[r²SCAN] MoNbV2 (space group P4/mmm), lattice fixed to that of V2NbFe: frequency of the lowest Γ-point optical mode (negative values denote imaginary frequencies) = 122.6 cm-1
[r²SCAN] Ga3PAsSb (space group Cm): frequency of the lowest Γ-point optical mode (negative values denote imaginary frequencies) = 68.97 cm-1, mean κ_lat (T = 300 K) = 25.30 W/(m K), average lattice thermal conductivity of the isotopically pure crystal at room temperature = 25.96 W/(m K)
[PET-OMat-S (machine-learned potential)] RuZr5 (space group Cmmm): frequency of the lowest Γ-point optical mode (negative values denote imaginary frequencies) = 77.88 cm-1
[PBEsol] ZnPd6Hf (space group P4/mmm): frequency of the lowest Γ-point optical mode (negative values denote imaginary frequencies) = 104.0 cm-1
[HSE06+D3(BJ)] 1T-niobium diselenide (space group P-3m1), pressurized to 4 GPa: frequency of the lowest Γ-point optical mode (negative values denote imaginary frequencies) = 168.2 cm-1
[HSE06+D3(BJ)] YHBr2 (space group P63/mmc): frequency of the lowest Γ-point optical mode (negative values denote imaginary frequencies) = 22.55 cm-1
[PBEsol] BeSr3N2O (space group P4/mmm): frequency of the lowest Γ-point optical mode (negative values denote imaginary frequencies) = 80.41 cm-1
[r²SCAN] WRu3O8 (space group Immm): frequency of the lowest Γ-point optical mode (negative values denote imaginary frequencies) = -192.2 cm-1
[r²SCAN] Pd4Mo (space group I4/m), under biaxial strain of +2% in the (001) plane: frequency of the lowest Γ-point optical mode (negative values denote imaginary frequencies) = 135.7 cm-1
[PBEsol] AgCsC2 (space group P4/mmm): frequency of the lowest Γ-point optical mode (negative values denote imaginary frequencies) = 28.99 cm-1
[PBEsol] AlPd2Mg6 (space group P-3m1): frequency of the lowest Γ-point optical mode (negative values denote imaginary frequencies) = 54.56 cm-1
[HSE06] zinc-blende ZnO, uniaxial strain ∥ [001]: -2.4%: frequency of the lowest Γ-point optical mode (negative values denote imaginary frequencies) = 378.9 cm-1